Simulation summary

3C-SiC (F-43m) was studied in G₀W₀@r²SCAN, where its calculated excess of the least direct gap over the band gap by G0W0, before the exciton equals 3.45 eV. Within G₀W₀@r²SCAN, calcite-type InBO3 (R-3c) is found to have a calculated excess of the least direct gap over the band gap by G0W0, before the exciton of 0.48 eV. Within G₀W₀@r²SCAN, tetragonal barium hafnium nitride BaHfN$_2$ (P4/nmm) is found to have a calculated excess of the least direct gap over the band gap by G0W0, before the exciton of 0.00 eV. monoclinic cesium molybdenum oxide Cs$_2$Mo$_3$O$_{10}$ (C2/c) was studied in G₀W₀@r²SCAN, where its calculated excess of the least direct gap over the band gap by G0W0, before the exciton equals 0.07 eV. Within G₀W₀@r²SCAN, orthorhombic zirconium tin oxide ZrSnO$_4$ (Cmmm) is found to have a calculated excess of the least direct gap over the band gap by G0W0, before the exciton of 0.00 eV. Within G₀W₀@r²SCAN, trigonal AlO$_6$TeY (P$\bar{3}$1c) is found to have a calculated excess of the least direct gap over the band gap by G0W0, before the exciton of 0.11 eV. Within G₀W₀@r²SCAN, ZrMo2O8 (P-3m1) is found to have a calculated excess of the least direct gap over the band gap by G0W0, before the exciton of 0.05 eV. rhombohedral Ag$_3$F$_6$Na$_3$O$_6$W$_2$ (R$\bar{3}$) was studied in G₀W₀@r²SCAN, where its calculated excess of the least direct gap over the band gap by G0W0, before the exciton equals 0.27 eV. Within G₀W₀@r²SCAN, RuO4 (P-43n) is found to have a calculated excess of the least direct gap over the band gap by G0W0, before the exciton of 0.00 eV. Within G₀W₀@r²SCAN, ZnMoO4 (P2/c) is found to have a calculated excess of the least direct gap over the band gap by G0W0, before the exciton of 0.03 eV. CaHg(CO3)2 (R-3) was studied in G₀W₀@r²SCAN, where its calculated excess of the least direct gap over the band gap by G0W0, before the exciton equals 0.85 eV. orthorhombic barium scandium oxide Ba$_2$Sc$_2$O$_5$ (Pbam) was studied in G₀W₀@r²SCAN, where its calculated excess of the least direct gap over the band gap by G0W0, before the exciton equals 0.13 eV. Sr2GaTaO6 (I4/m) was studied in G₀W₀@r²SCAN, where its calculated excess of the least direct gap over the band gap by G0W0, before the exciton equals 0.00 eV. orthorhombic S$_2$Sc$_2$Se (Fddd) was studied in G₀W₀@r²SCAN, where its calculated excess of the least direct gap over the band gap by G0W0, before the exciton equals 0.00 eV. Within G₀W₀@r²SCAN, monoclinic strontium bismuth oxide SrBi$_2$O$_4$ (C2/m) is found to have a calculated excess of the least direct gap over the band gap by G0W0, before the exciton of 0.11 eV. Within G₀W₀@r²SCAN, tetragonal Hf$_3$O$_8$Si (I$\bar{4}$2m) is found to have a calculated excess of the least direct gap over the band gap by G0W0, before the exciton of 0.26 eV.